Simulation summary

Crystal & Symmetry & Case & Theory & Remark & Substitutional energy [eV] \\
\hline
ordered GaP$_{0.8}$As$_{0.2}$ & Cm & Sn$_{\mathrm{Ga}}$ (site 2 of 5), substitution level 1/15 & PBEsol & - & 1.74 \\
Ti4Pt4Ge3Si & Amm2 & Zr substituting for Ti (site 2 of 3), 1 in 8 & PBEsol & - & -0.23 \\
LuCu5 & F-43m & Pt substituting for Cu (6-fold site), 1 in 20 & r2SCAN+SOC & doubtful: it includes the strain energy of another functional's geometry & -1.24 \\
RuB2-type OsB$_{2}$ & - & Mn$_{\mathrm{Os}}$, substitution level 1/8 & PET-OMat-S (machine-learned potential) & - & -0.61 \\
FeCo$_{3}$PtNi$_{3}$ & P$\bar{4}$m2 & Mn$_{\mathrm{Co}}$ (next to 4 Co, 4 Ni and 4 Pt), substitution level 1/12 & LDA & doubtful: it includes the strain energy of another functional's geometry & 0.13 \\
Cs$_{2}$Mg$_{2}$Br$_{3}$I$_{3}$ & P$\bar{6}$m2 & Al$_{\mathrm{Mg}}$, substitution level 1/6 & PET-OMat-S (machine-learned potential) & - & 2.30 \\
Ge$_{6}$Si & C2/m & Sb$_{\mathrm{Ge}}$ (site 3 of 6), substitution level 1/36 & AM05 & doubtful: it includes the strain energy of another functional's geometry & 0.84 \\
Ta4W2CN5 & Pm & S substituting for N (site 5 of 5), 1 in 10 & revTPSS & doubtful: it includes the strain energy of another functional's geometry & 2.71 \\
SrHg & Pm$\bar{3}$m & In$_{\mathrm{Hg}}$, substitution level 1/16 & PBE & - & 0.16 \\
PtGe$_{2}$ & Pnnm & Bi$_{\mathrm{Ge}}$, substitution level 1/16 & LAK & doubtful: it includes the strain energy of another functional's geometry & 0.39 \\
Ti$_{6}$C$_{5}$N & C2/m & As$_{\mathrm{C}}$ (site 1 of 3), substitution level 1/15 & PBE & doubtful: it includes the strain energy of another functional's geometry & 2.88 \\
GeSi$_{4}$C & P3m1 & Al$_{\mathrm{Ge}}$, substitution level 1/4 & PBEsol & - & 0.07 \\
alpha-Ge$_{3}$N$_{4}$ & - & C$_{\mathrm{N}}$ (site 4 of 4), substitution level 1/16 & PBE & doubtful: it includes the strain energy of another functional's geometry & 2.78 \\
Mo$_{5}$B$_{2}$Si & Fmmm & Ge$_{\mathrm{Si}}$, substitution level 1/4 & PET-OMat-S (machine-learned potential) & - & 0.90 \\
ScTi$_{3}$N$_{4}$ & Pm$\bar{3}$m & Mg$_{\mathrm{Ti}}$, substitution level 1/12 & MACE-MPA-0 (machine-learned potential) & - & 1.39 \\
rock-salt HfC & - & Ti$_{\mathrm{Hf}}$, substitution level 1/16 & r²SCAN & doubtful & 0.63 \\